compound & symmetry & case & theory & remark & result \\
\hline
ordered Sn0.5Ge0.5S0.125Se0.875 & Pm, #6 & neutral tin vacancy (site 2 of 3), 32-atom cell & HSE06 hybrid DFT & - & calculated max. energy gap near E_F 0.557 eV; calculated energy gap between occupied and unoccupied states 0.557 eV \\
La4Ag3Cu & P4/mmm, #123 & substitutional zinc on the silver site (8-fold site), 1 in 12 & EV93 & - & density of states N(E) averaged over approximately E_F ± 0.4 eV 1.097 states/eV per atom \\
Ba4ZnAl & P4/mmm, #123 & neutral aluminum-on-zinc antisite, 24-atom cell & HSE06 hybrid DFT & - & density of states N(E) averaged over approximately E_F ± 0.4 eV 0.739 states/eV per atom \\
Pd8SbSe2 & C2/m, #12 & (100) facet, 13.9 Å film & r2SCAN meta-GGA & - & mean NN distance 2.584 Å; vertical distance between the film's topmost and bottommost nuclei 12.49 Å; minimum distance between any two atoms 2.461 Å \\
Zr3Fe & P4/mmm & - & PET-OMat-S (machine-learned potential) & - & incompressibility 102 GPa \\
MgCd5Te6 & Cm & (010) surface, 13.7 Å film & GGA-PBEsol & - & electron affinity 3.98 eV \\
Cu2SnBi & P-3m1, #164 & - & MACE-MPA-0 (machine-learned potential) & - & incompressibility 64 GPa \\
Ca2AuGe2 & C2/m, #12 & substitutional titanium on the calcium site (11-fold site), 1 in 12 & HSE06 hybrid DFT & - & density of states N(E) averaged over approximately E_F ± 0.4 eV 0.218 states/eV per atom \\
Pd5Cu4 & I4/mmm, #139 & - & r2SCAN+D3(BJ)-ATM & - & density of states N(E) averaged over approximately E_F ± 0.4 eV 0.860 states/eV per atom \\
ordered In0.75Ga0.25S & Cm, #8 & - & r2SCAN+D3(BJ) & - & mean Ga–neighbor distance (4 nearest neighbors) 2.430 Å; mean In–neighbor distance (4 nearest neighbors) 2.567 Å \\
ZrPd14Au & P4/mmm & - & r2SCAN+SOC & - & density of states N(E) averaged over approximately E_F ± 0.4 eV 1.139 states/eV per atom \\
In2Al4P3Sb3 & P3m1, #156 & substitutional cadmium on the indium site (next to 3 P and 1 Sb), 1 in 8 & optB86b-vdW & doubtful: the moment doesn't fit the electron count, so bands are partly filled on this k-mesh & net spin magnetic moment per cell 0.557 μ_B; maximum local spin moment 0.053 μ_B \\
SrPt2CuSi2 & P-3m1, #164 & (10-10) facet, 3.6 Å film & r2SCAN meta-GGA & - & density of states N(E) averaged over approximately E_F ± 0.2 eV 0.574 states/eV per atom \\
In2MnZr2S6 & C2/m, #12 & substitutional cadmium on the indium site, 1 in 6 & r2SCAN meta-GGA & not the ground state & substitutional energy 0.67 eV \\
Ba2AuInO4 & P4/mmm & Hg substituting for Au, 1 in 4 & optB86b-vdW & - & net spin magnetic moment per cell 0.926 μ_B; maximum local spin moment 0.176 μ_B \\
CrPt4 & C2/m, #12 & - & GGA-PBEsol & - & density of states N(E) averaged over approximately E_F ± 0.4 eV 1.199 states/eV per atom; maximum local spin moment 2.242 μ_B \\
ordered In0.8Ga0.2P0.4As0.6 & C2, #5 & - & r2SCAN+D3(BJ)-ATM & - & reciprocal of the direction-averaged inverse hole effective mass 0.114 m0 \\
Ni4AuS8 & F-43m, #216 & substitutional iron on the gold site, 1 in 4 & SevenNet-l3i5 (machine-learned potential) & - & substitutional energy -1.49 eV \\
MgPd7Sb2As2 & C2/m, #12 & substitutional lead on the arsenic site, 1 in 8 & PET-OMAD-S (machine-learned potential) & - & substitutional energy 0.72 eV \\
LaYSiO5 & Pc & Sb substituting for Si (site 1 of 2), 1 in 4 & HISS & doubtful & calculated max. energy gap near E_F 2.288 eV \\
AuCuSn2 & R-3, #148 & - & r2SCAN meta-GGA & - & lattice parameter along the a axis 7.372 Å; unit cell dimension c 15.91 Å \\
full-Heusler Sr2AuBi & - & (110) facet, 11.1 Å film & HSE12s & - & electron affinity 2.75 eV \\
Sr2CaBN3 & P4/mmm, #123 & (110) facet, 7.8 Å film & r2SCAN+SOC & - & IP 2.86 eV \\
ordered PtTe0.125Se0.875 & R3m, #160 & - & vdW-DF-cx & doubtful: it includes the strain energy of another functional's geometry & E_mix (ref. PtTe and PtSe, both R-3m) -0.065 meV per atom \\